Computed values

r2SCAN gives a Σ27(552) grain boundary in Mo, second form, with its roomy atom taken out a segregation energy per defect of -0.564 eV, an EGB of 3.488 J m⁻², a GB excess volume of 0.749 Å and a RA of 0.856 fΩ m².
HSE06 (VASP, unrelaxed) gives In substituting for Ge in plane 4 (site 3, 2 Ge and 2 Si neighbors) at the a-Ti₀.₅₀(Si,Ge)0.50/Si₀.₅Ge₀.₅ interface, sample 10 a segregation energy relative to the bulk of -0.53 eV and an electron Schottky barrier shift ΔφBn of 0.696 eV.